DFT results

| formula | symmetry | system | functional | remark | result | experiment |
|---|---|---|---|---|---|---|
| Mg4In3Ga2(100) surface | C2/m | d_slab = 9.2 Å | r2SCAN | doubtful | density of states within about 0.2 eV of the Fermi energy 0.463 states/eV per atom | - |
| purple gold (AuAl2) | - | (311) surface plane, d_slab = 16.3 Å | r2SCAN+SOC | - | calculated energy gap 0.00 eV | bulk AuAl2 (Fm-3m): band gap = 0 eV (a metal, no gap) |
| SrAlSi2 | P-3m1 | - | r2SCAN | - | length of lattice vector a 4.116 Å; unit cell dimension c 12.47 Å | - |
| Ga7PAs5Sb | Cm | neutral antisite Ga on the As sublattice (site 3 of 5), 42-atom simulation cell, with respect to the elemental phases | HSE06 | doubtful: it includes the strain energy of another functional's geometry | E_form 2.76 eV | - |
| La2ZnCd2Ga2 | Cm | - | SevenNet-0 (machine-learned potential) | - | E_f -0.47 eV per atom | - |
| bismuth oxysulphide (Bi2O2S) | Pnnm | (100) surface plane, d_slab = 7.6 Å | LDA | - | IP 5.26 eV | - |
| Pb3Cd2S5 | C2/m | neutral S vacancy (site 2 of 3), 30-atom cell, from the pure elements | SCAN | doubtful: it includes the strain energy of another functional's geometry | E_form 2.44 eV | - |
| Ti5NbRu6 | Immm | neutral antisite Ti on the Ru sublattice (next to 1 Nb and 7 Ti), 24-atom simulation cell, with respect to the elemental phases | r2SCAN | - | E_form 1.51 eV | - |
| hexagonal caesium tetrafluoroaluminate | - | substitutional Sn on the Al site, substituted fraction x = 1/6 | HSEsol | - | calculated widest DOS gap near the Fermi level EF 4.316 eV; calculated electronic gap between occupied and empty levels 1.773 eV; net μ_spin per cell 1 μB; largest single-site spin moment (m_max) 0.502 μB | - |
| TiHf2NbO8 | Pmm2 | substitutional Zr on the Hf site (site 2 of 2), substituted fraction x = 1/4 | PBEsol | doubtful | ΔE_sub 0.15 eV | - |
| TiCl3 | - | sheet | SevenNet-l3i5 (machine-learned potential) | - | in-plane ⟨Y2D⟩ 17.02 N/m | - |
| CaNiSb2(100) surface | P4/nmm | d_slab = 6.5 Å | r2SCAN+rVV10 | - | density of states within about 0.2 eV of the Fermi energy 0.691 states/eV per atom | - |
| rhombohedral potassium metaniobate | - | substitutional Pb on the Nb site, substituted fraction x = 1/7 | r2SCAN+rVV10 | - | net μ_spin per cell 0.998 μB; largest single-site spin moment (m_max) 0.085 μB | - |
| La3Cu2Sn2(100) surface | Immm | d_slab = 6.6 Å | PBEsol | - | total magnetic moment per atom 0.05 μB per atom | - |
| CaAlSiH(11-20) surface | P3m1 | d_slab = 8.2 Å | r2SCAN | - | surface energy σ 1.00 J/m2 | - |
| YAu2Ga2(100) surface | P4/nmm | d_slab = 4.3 Å | HISS | doubtful: the cells may differ in a second way, such as a distortion that only some of them made, so their differences needn't come from the stated change | E_vac − EF 4.16 eV | - |